- amorphous In-Ga-Zn oxide (In:Ga:Zn = 2:1:1), hydroxyl's O at an O vacancy holding two H (charge +2): r²SCAN ΔSCF (remark: a learned potential made the glass; without the cell's charged background, about 0.2 eV higher per unit of positive charge; some sites include a lasting rearrangement of the glass) average O 1s chemical shift from the mean oxygen binding energy in the defect-free film (7 sites) 1.69 eV, O 1s core-level binding energy shift relative to the O average in the defect-free film (minimum over 7 sites) 1.20 eV, O 1s core-level shift (CLS) from the mean O 1s BE of the defect-free film, maximum across 7 sites 2.13 eV
- dimerized Si(100) (2×1) with a monolayer of Cl, one on each dimer atom, O atom (bonded to Ru; one of 2 alike) of intact adsorbed RuO4, coverage 0.85 per nm²: PBEsol ΔSCF on r²SCAN+rVV10 geometries (remark: not checked against measurements; at best metastable, as a reacted form is lower; a bond of the surface opens; less sure, as electrons probably drifted into a level that the hole pulls down) E$_{B}$(O 1s) − E$_{B}$(O 1s, O bonded to Ru in RuO$_{4}$ gas) -2.87 eV
- bixbyite In$_{2}$O$_{3}$, oxygen self-interstitial paired with silicon replacing indium, charge -1, on the In site with 6 O at 2.13 to 2.23 Å, atom: O with 3 In at 2.07 to 2.10 Å and 1 O at 2.68 Å, 3.1 Å from the defect: PBEsol ΔSCF on r²SCAN geometries (remark: such values missed their lab check) O 1s XPS chemical shift relative to the defect-free host -1.03 eV
- dried a-SiO$_{2}$ slab with a free OH coverage of 1.4 nm⁻² and strained Si exposed at the surface, O atom (bonded to H and C; accepting an H bond from O, donating an H bond to O) of intact adsorbed tBuCOOH, coverage 0.69 per nm²: HSE06 ΔSCF on r²SCAN+rVV10 geometries (remark: not checked against measurements; one small patch, and a learned potential made the glass; the surface is metastable, as it has a lower form; at best metastable, as a reacted form is lower) core-level O 1s binding-energy shift (relative to O bonded to H and C in gaseous tBuCOOH) 0.15 eV
- bare Ru(0001), O atom (in C4CrO4; bonded to C, and to Ru of the surface; O-C 1.22 Å, O-surface Ru 2.19 Å) of reacted Cr(CO)6 (split into C4CrO4 (on Ru) and 2 × CO (on Ru)), coverage 0.99 per nm²: PBEsol ΔSCF on r²SCAN+rVV10 geometries (remark: not checked against measurements; other products may be lower) O 1s binding energy plus the adsorbate-free surface's work function minus the 1s binding energy of O bonded to C in gaseous Cr(CO)$_{6}$ -3.68 eV
- amorphous SiO2 between Ru(0001) electrodes with 1.1 more O per nm², O atom (bonded to 2 Si at 1.64 to 1.65 Å with an angle of 129°; 3.2 Å into the amorphous SiO2 from the electrode's outer plane) in a stack: LAK ΔSCF on r²SCAN geometries (remark: atoms' shifts narrowly missed their lab check; one small model of the interface; the shift's zero is unsure by a few tenths of an eV) oxygen 1s binding energy minus its average over the amorphous SiO$_{2}$ region 3 to 5.5 Å away from the metal -0.64 eV
- non-crystalline In-Ga oxide of metal composition In:Ga = 3:1, O atom (of a hydroxyl; neighbours Ga at 1.86 Å (which has 4 O), In at 2.19 Å (6 O); H at 0.992 Å; 0.99 Å from the defect) at an O vacancy holding two H (charge +2; as one H on metal and a hydroxyl; the missing O was bonded to 1 In and 2 Ga; nearest metals Ga at 1.7 Å, Ga at 2.2 Å, In at 2.4 Å, In at 3.2 Å and Ga at 3.4 Å): r²SCAN ΔSCF (remark: a learned potential made the glass; includes a lasting rearrangement of the glass; without the cell's charged background, about 0.2 eV higher per unit of positive charge) XPS chemical shift ΔE$_{b}$ of the O 1s level relative to its mean in the defect-free film 1.70 eV
- non-crystalline HfO$_{2}$ layer over a non-crystalline SiO$_{2}$ underlayer, O atom (bonded to 1 Si at 1.61 Å and 1 Ti at 1.88 Å with an angle of 140°; bonded to the added Ti; 0.2 Å into the amorphous SiO2 from the interface) at Ti on Hf's site (charge -1; spin moment 1 μB; at the interface) in a stack: PBEsol ΔSCF on HSE06 geometries (remark: atoms' shifts narrowly missed their lab check; one small model of the interface; the mean of any spin-split line; includes a wider rearrangement of the stack) ΔE$_{B}$(O 1s) relative to the same atom in the defect-free system -0.41 eV
- amorphous InGaZnO4 of low density (4.75 g/cm³), O atom (neighbours Ga at 1.82 Å (which has 4 O), Zn at 1.97 Å (4 O), Zn at 2.03 Å (4 O); H at 2.29 Å; 2.29 Å from the defect) at an O vacancy holding one H (charge -1; as H on metal; the missing O was bonded to 3 In; nearest metals In at 1.6 Å, In at 1.9 Å, In at 2.1 Å, Zn at 3.0 Å and Zn at 3.3 Å): HSE06 ΔSCF on r²SCAN geometries (remark: not checked against measurements; a learned potential made the glass; it may ionize in a larger cell; metals trap two of the electrons, and in HSE06 such forms are almost never as stable as charge +1; without the cell's charged background, about 0.2 eV higher per unit of positive charge) XPS chemical shift ΔE$_{b}$ of the O 1s level relative to its mean in the defect-free film -0.69 eV
- amorphous oxide with a metal composition of In:Ga:Zn = 1:1:2, O atom (neighbours Ga at 1.88 Å (which has 4 O), Zn at 1.96 Å (3 O), Zn at 2.06 Å (4 O), Zn at 2.17 Å (4 O); 2.98 Å from the defect) at an O vacancy holding one H (charge -1; as H on metal; the missing O was bonded to 1 In, 1 Ga and 2 Zn; nearest metals Zn at 2.0 Å, Ga at 2.0 Å, In at 2.1 Å, Zn at 2.3 Å and Zn at 3.4 Å): LAK ΔSCF on r²SCAN geometries (remark: not checked against measurements; a learned potential made the glass; it may ionize in a larger cell; metals trap two of the electrons, and in HSE06 such forms are almost never as stable as charge +1; without the cell's charged background, about 0.2 eV higher per unit of positive charge) XPS chemical shift ΔE$_{b}$ of the O 1s level relative to its mean in the defect-free film 0.68 eV
- amorphous oxide with a metal composition of In:Ga:Zn = 2:1:3, O atom (neighbours Zn at 1.94 Å (which has 4 O), In at 2.10 Å (6 O), In at 2.13 Å (6 O), In at 2.32 Å (6 O)), defect-free, quenched sample 1: r²SCAN ΔSCF (remark: not checked against measurements; a learned potential made the glass) XPS chemical shift ΔE$_{b}$ of the O 1s level relative to its mean in the defect-free film -0.30 eV
- HfO$_{2}$/SiO$_{2}$/(110) Si heterostructure, O atom (bonded to 1 Si at 1.63 Å and 2 Hf at 2.20 to 2.26 Å; 2.9 Å from the defect's centre; 0.4 Å into the amorphous SiO2 from the SiO2/HfO2 interface nearest the channel's lower face) at interstitial O (charge -2; 0.8 Å into the amorphous HfO2 from the SiO2/HfO2 interface nearest the channel's lower face) in a stack: HSE06 ΔSCF (remark: atoms' shifts narrowly missed their lab check; one small model of the interface; includes a wider rearrangement of the stack) ΔE$_{B}$(O 1s) relative to the same atom in the defect-free system -1.00 eV
- clean (100)-oriented TiN surface, O atom (bonded to C and Al, and to Ti of the surface) of intact adsorbed AlMe2(OiPr), coverage 0.86 per nm²: r²SCAN ΔSCF on r²SCAN+rVV10 geometries (remark: not checked against measurements; the hole is probably overscreened in this small cell) core-level O 1s binding-energy shift (relative to O bonded to C and Al in gaseous AlMe2(OiPr), after adding the adsorbate-free surface's work function) -1.61 eV, final-state (screening) part of the O 1s shift (relative to O bonded to C and Al in gaseous AlMe2(OiPr), after adding the adsorbate-free surface's work function) -1.96 eV
- SiO2 on Si(001) (model 3), O atom (bonded to 2 Si at 1.61 to 1.64 Å with an angle of 166°; 1.6 Å from the defect's centre; 0.3 Å into the amorphous SiO2 from the interface) at a Si dangling bond (backed by two Si and one O) (charge 0; spin moment 1 μB; 0.8 Å into the Si from the interface) in a stack: PBEsol ΔSCF on HSE06 geometries (remark: atoms' shifts narrowly missed their lab check; one small model of the interface; the mean of any spin-split line) ΔE$_{B}$(O 1s) relative to the same atom in the defect-free system -0.03 eV
- Al2O3 on cation-terminated In0.5Ga0.5As(001), O atom (bonded to 3 Al at 1.78 to 1.83 Å; 2.5 Å from the defect's centre; 2.5 Å into the amorphous Al2O3 from the interface) at an O vacancy (charge 0; 3.3 Å into the amorphous Al2O3 from the interface) in a stack: HSE06 ΔSCF (remark: atoms' shifts narrowly missed their lab check; one small model of the interface; the alloy is an ordered stand-in) O 1s binding energy shift relative to the average inside the defect-free amorphous Al$_{2}$O$_{3}$ 0.23 eV
- hydroxylated monoclinic ZrO2(-111), with 4.5 bridging OH per nm², O atom (in CH3O3S; bonded to S, and to Zr of the surface; one of 2 alike) of reacted MeSO3H (split into CH3O3S (on Zr) and H (on O)), coverage 0.75 per nm²: HSE06 ΔSCF on r²SCAN+rVV10 geometries (remark: not checked against measurements; other products may be lower) O 1s BE shift (ref. S-bonded O in MeSO3H gas) -1.34 eV
- amorphous Al$_{2}$O$_{3}$ with 7.2 OH groups/nm², O atom (bonded to H and C; donating an H bond to O) of intact adsorbed hexafluoroacetylacetone (enol), coverage 0.90 per nm²: PBEsol ΔSCF on r²SCAN+rVV10 geometries (remark: not checked against measurements; one small patch, and a learned potential made the glass; the surface is metastable, as it has a lower form) core-level O 1s binding-energy shift (relative to O bonded to H and C in gaseous Hhfac) -1.64 eV
- non-crystalline In-Ga oxide of metal composition In:Ga = 1:2, O atom (of a hydroxyl; neighbours In at 2.11 Å (which has 6 O), In at 2.24 Å (5 O); H at 0.976 Å; 0.98 Å from the defect) at interstitial H (charge -1; as a hydroxyl; nearest metals In at 2.6 Å, In at 2.7 Å, Ga at 2.9 Å, Ga at 3.0 Å and Ga at 3.2 Å): LAK ΔSCF on r²SCAN geometries (remark: a learned potential made the glass; metals trap two of the electrons, and in HSE06 such forms are almost never as stable as charge +1; includes a lasting rearrangement of the glass; without the cell's charged background, about 0.2 eV higher per unit of positive charge) XPS chemical shift ΔE$_{b}$ of the O 1s level relative to its mean in the defect-free film 0.54 eV
- SiO$_{2}$/Si$_{0.75}$Ge$_{0.25}$(001) system with the in-plane lattice parameter fixed to that of Si, O atom (bonded to 2 Si at 1.65 Å with an angle of 150°; 3.8 Å from the defect's centre; 0.2 Å into the Si0.75Ge0.25 from the interface) at interstitial H (charge +1; 3.8 Å into the Si0.75Ge0.25 from the interface) in a stack: PBEsol ΔSCF on HSE06 geometries (remark: atoms' shifts narrowly missed their lab check; one small model of the interface; the alloy is an ordered stand-in; includes this model's interface dipole) O 1s binding energy shift relative to the average inside the defect-free amorphous SiO$_{2}$ -0.85 eV, initial-state (IS) core-level shift ΔE$_{IS}$ of O 1s, with the mean binding energy inside the defect-free amorphous SiO$_{2}$ taken as zero 0.60 eV, O 1s binding energy shift arising from final-state effects, relative to the average line inside the amorphous SiO$_{2}$ in the absence of the defect -1.45 eV
- amorphous oxide with a metal composition of In:Ga:Zn = 1:2:1, O atom (neighbours Ga at 1.84 Å (which has 5 O), Ga at 1.89 Å (5 O), In at 2.13 Å (6 O); 2.68 Å from the defect) at an O vacancy holding two H (charge 0; as two H on metals; the missing O was bonded to 1 Ga and 3 Zn; nearest metals Zn at 1.7 Å, Zn at 1.9 Å, Zn at 1.9 Å, Ga at 2.4 Å and In at 3.5 Å): r²SCAN ΔSCF (remark: not checked against measurements; a learned potential made the glass; includes a lasting rearrangement of the glass) XPS chemical shift ΔE$_{b}$ of the O 1s level relative to its mean in the defect-free film -0.77 eV
- diamond-cubic Ge [Fd$\bar{3}$m, No. 227], oxygen interstitial paired with sulfur on a lattice site, at the measured lattice, charge +2, atom: O with 2 Ge at 1.76 to 1.81 Å, part of the defect: PBEsol ΔSCF on r²SCAN geometries (remark: such values missed their lab check; one k-point can split like atoms by about 0.3 eV; less sure, as charge may have moved towards the hole) O 1s core-level binding energy shift relative to interstitial O in charge state 0 0.64 eV
- hydroxylated monoclinic HfO2(-111), with 2.3 terminal OH and 2.3 bridging OH per nm², O atom (in C2F3O2; bonded to C, and to Hf of the surface; one of 2 alike) of the adsorbed product of the step OH* + CF3COOH → O2CCF3* + H2O, coverage 0.76 per nm²: r²SCAN ΔSCF on r²SCAN+rVV10 geometries (remark: not checked against measurements; the product may have lower forms) E$_{B}$(O 1s) − E$_{B}$(O 1s, O bonded to C in CF$_{3}$COOH gas) -1.82 eV, ΔBE_initial(O 1s) vs. O bonded to C in CF$_{3}$COOH(g) 0.07 eV, screening term in ΔE$_{B}$(O 1s) relative to C-bound O in CF$_{3}$COOH(g) -1.89 eV
- non-crystalline In-Zn oxide of metal composition In:Zn = 1:2, hydroxyl's O at interstitial H (charge -1; with two electrons trapped on metals): HSE06 ΔSCF on r²SCAN geometries (remark: a learned potential made the glass; without the cell's charged background, about 0.2 eV higher per unit of positive charge; most sites may ionize in a larger cell; some sites include a lasting rearrangement of the glass; most sites are probably less stable than at charge +1) average O 1s chemical shift from the mean oxygen binding energy in the defect-free film (8 sites) 1.15 eV, O 1s core-level binding energy shift relative to the O average in the defect-free film (minimum over 8 sites) 0.55 eV, O 1s core-level shift (CLS) from the mean O 1s BE of the defect-free film, maximum across 8 sites 2.12 eV
- non-crystalline Ga$_{2}$O$_{3}$, O atom (neighbours Ga at 1.84 Å (which has 4 O), Ga at 1.89 Å (5 O), Ga at 2.13 Å (5 O); 2.47 Å from the defect) at an O vacancy holding one H (charge -1; as H on metal; the missing O was bonded to 3 Ga; nearest metals Ga at 1.3 Å, Ga at 1.6 Å, Ga at 2.6 Å, Ga at 3.5 Å and Ga at 3.5 Å): r²SCAN ΔSCF (remark: not checked against measurements; a learned potential made the glass; metals trap two of the electrons, and in HSE06 such forms are almost never as stable as charge +1; without the cell's charged background, about 0.2 eV higher per unit of positive charge) XPS chemical shift ΔE$_{b}$ of the O 1s level relative to its mean in the defect-free film -1.07 eV
- tetragonal rutile SnO$_{2}$, vacancy on the oxygen sublattice paired with indium replacing tin, charge +1, atom: O with 2 Sn at 1.99 to 2.12 Å and 1 In at 2.09 Å, 2.1 Å from the defect: r²SCAN ΔSCF (remark: such values missed their lab check) O 1s XPS chemical shift relative to the defect-free host 0.51 eV, initial-state component of the oxygen 1s XPS chemical shift, referenced to the defect-free host 0.63 eV, final-state term of the O 1s CLS (referenced to the defect-free bulk) -0.12 eV
- amorphous oxide with a metal composition of In:Ga:Zn = 5:1:3, O atom (of those within 4 Å) whose 1s level changes most at an O vacancy holding one H (charge -1; with two electrons trapped on metals): LAK ΔSCF on r²SCAN geometries (remark: not checked against measurements; a learned potential made the glass; without the cell's charged background, about 0.2 eV higher per unit of positive charge; most sites may ionize in a larger cell; most sites are probably less stable than at charge +1) average O 1s chemical shift from the mean oxygen binding energy in the defect-free film (6 sites) -0.83 eV, O 1s core-level binding energy shift relative to the O average in the defect-free film (minimum over 6 sites) -1.54 eV, O 1s core-level shift (CLS) from the mean O 1s BE of the defect-free film, maximum across 6 sites -0.13 eV
- SiO2 on the polar faces of 4H-SiC, O atom (bonded to 1 H at 0.97 Å and 1 Si at 1.65 Å with an angle of 112°; bonded to the added H; 3.1 Å into the amorphous SiO2 from the interface at the Si face (0001) of 4H-SiC) at interstitial H (charge +1; 3.8 Å into the amorphous SiO2 from the interface at the Si face (0001) of 4H-SiC) in a stack: HSE06 ΔSCF (remark: atoms' shifts narrowly missed their lab check; one small model of the interface; a bond of the stack has broken) ΔE$_{B}$(O 1s) relative to the same atom in the defect-free system 1.98 eV
- amorphous In-Zn oxide (In:Zn = 1:1), O atom (neighbours Zn at 1.90 Å (which has 4 O), In at 2.10 Å (5 O), In at 2.12 Å (6 O); 2.37 Å from the defect) at interstitial H (charge -1; as H on metal; nearest metals In at 1.8 Å, In at 2.0 Å, In at 2.9 Å, In at 2.9 Å and In at 3.0 Å): LAK ΔSCF on r²SCAN geometries (remark: not checked against measurements; a learned potential made the glass; usually not the lowest form at this charge; without the cell's charged background, about 0.2 eV higher per unit of positive charge) XPS chemical shift ΔE$_{b}$ of the O 1s level relative to its mean in the defect-free film -0.64 eV
- amorphous oxide with a metal composition of In:Ga:Zn = 4:2:3, O atom (neighbours Ga at 1.85 Å (which has 4 O), Zn at 1.91 Å (4 O), In at 2.14 Å (5 O)), defect-free, quenched sample 3: r²SCAN ΔSCF (remark: not checked against measurements; a learned potential made the glass) XPS chemical shift ΔE$_{b}$ of the O 1s level relative to its mean in the defect-free film -0.27 eV
- ordered Hf$_{0.5}$Zr$_{0.5}$O$_{2}$ [Pc, No. 7], germanium replacing hafnium, polar orthorhombic phase, Hf and Zr in alternate (001) planes, charge 0, atom: O with 1 Hf at 2.01 Å and 2 Zr at 2.01 to 2.13 Å, 2.8 Å from the defect: PBEsol ΔSCF on r²SCAN geometries (remark: such values missed their lab check) O 1s binding energy shift with respect to the corresponding site in the pristine bulk -0.54 eV, O 1s core-level binding energy shift relative to the average over O sites in the perfect crystal -0.31 eV
- amorphous oxide with a metal composition of In:Ga:Zn = 1:3:2, O atom (of those within 4 Å) whose 1s level changes most at an O vacancy (charge +2): HSE06 ΔSCF on r²SCAN geometries (remark: not checked against measurements; a learned potential made the glass; without the cell's charged background, about 0.2 eV higher per unit of positive charge; some sites include a lasting rearrangement of the glass) avg. ΔBE(O 1s) (3 sites bonded to 1 In + 2 Ga + 1 Zn, vs. mean O BE of the defect-free film) 0.82 eV
- non-crystalline Al$_{2}$O$_{3}$ layer over a non-crystalline InGaZnO$_{4}$ underlayer, O atom (bonded to 3 Al at 1.73 to 1.93 Å; 2.2 Å from the defect's centre; 2.3 Å into the amorphous Al2O3 from the interface) at an O vacancy (charge +2; 0.4 Å into the amorphous Al2O3 from the interface) in a stack: r²SCAN ΔSCF on HSE06 geometries (remark: atoms' shifts narrowly missed their lab check; one small model of the interface; includes a wider rearrangement of the stack; atoms move off their sites) ΔE$_{B}$(O 1s) relative to the same atom in the defect-free system 0.82 eV